First-principles data

CrO4W (Immm) (shear strain of +4.5% between the [001] and [010] directions) was studied in DFT-PBE, where its net moment equals 0.0 μB per atom.
Within DFT-PBEsol, CoFe9PdPt (Pm) (uniaxially strained by -1.6% along [001]) is found to have a volume of 12 Å³ per atom.
Within LAK, BaGeK2O4 (I-4) is found to have a calculated band gap of 3.2 eV.
rock-salt barium sulphide (+0.5% equibiaxial strain in (001)) was studied in DFT-PBEsol, where its hole mass (harmonic mean over directions) equals 0.521 m_e, its energy relative to the unstrained cell equals 0.526 meV/atom and its mean in-plane stress, positive in tension equals 0.561 GPa.
Within DFT-PBEsol, Al2LaLu5O12 (Cm) is found to have an energy of formation of -3.5 eV per atom.
GdPt3 (Pm-3m) was studied in DFT-PBEsol, where its density of states within about 0.2 eV of the Fermi level equals 0.669 states/eV per atom, its mean Fermi velocity equals 4.153 10⁵ m/s, its spin polarisation near the Fermi level equals -2.79 % and its largest spin moment on one atom equals 6.787 μB.
Within RPBE, Cu2HgO4Si (P-3m1) (remark: doubtful: it includes the strain energy of another functional's geometry) is found to have an energy of formation of -0.5 eV per atom.
Within PET-OMat-S (machine-learned potential), ordered HgS0.2Se0.8 (R3m) is found to have a volume of 30 Å³ per atom.
ordered Zn0.5Cd0.5Ga2O4 (F-43m) (-4.5% equibiaxial strain in (001)) was studied in DFT-PBEsol, where its volume equals 11 Å³ per atom.
Co2Fe (P-6m2) (+2.4% equibiaxial strain in (0001)) was studied in PET-OMat-S (machine-learned potential), where its volume equals 11 Å³ per atom.
Within DFT-PBE, CoGa8Ho2 (P4/mmm) is found to have a volume of 18 Å³ per atom.
ordered GeTe0.5Se0.5 (R3m) (-2% equibiaxial strain in (0001)) was studied in PBE0, where its calculated band gap equals 0.8 eV.